- triclinic Cd$_3$Br$_4$Cl$_2$ (P$\bar{1}$), 2D sheet, 2 layers: r²SCAN+D4 computed bandgap energy 3.86 eV
- CoNiAs2 (P-3m1), (11-20) surface, 3.6 Å film: optB86b-vdW computed bandgap energy 0.00 eV
- BeGeAs2 (R3m), (11-20) surface, 3.8 Å film: WC computed bandgap energy 1.00 eV
- GeTe, slab cut parallel to the (100) plane, about 12 Å thick, with Pb for the outermost Ge: HSE03 computed bandgap energy 0.65 eV
- GaAlTe2 (P3m1): PBE+D3(BJ) computed bandgap energy 0.44 eV
- (001) rock salt AgCl surface, 8.4 Å film: DFT-PBEsol computed bandgap energy 1.04 eV; vs measured: bulk AgCl (rock-salt, Fm-3m): band gap 3.2 eV (300 K, indirect)
- Al2CO (P-6m2), (11-20) surface, 5.1 Å film: DFT (LDA) computed bandgap energy 1.80 eV
- (0001) layered hexagonal AlN surface, 18.8 Å film: DFT-PBEsol computed bandgap energy 3.11 eV; vs measured: bulk AlN (wurtzite, P63mc): band gap 6.28 eV (300 K)
- (0001) beta-Sn$_3$N$_4$ surface, 8.6 Å film: hybrid DFT (HSE06) computed bandgap energy 0.99 eV; vs measured: bulk Sn3N4 (γ, spinel, Fd-3m): band gap 1.6 eV (direct, approximate)
- rock salt CaS: GLLB-SC computed bandgap energy 4.57 eV; vs measured: band gap 4.4 eV (indirect)
- hexagonal ordered GaSe$_{0.5}$S$_{0.5}$ (P6$_3$mc), 2D sheet, 4 layers: HSE06@PBE computed bandgap energy 1.87 eV
- rhombohedral Bi$_2$Se$_3$ (R$\bar{3}$m): HSE06@PBE computed bandgap energy 0.49 eV; vs measured: band gap 0.27 eV (tetradymite, 298 K)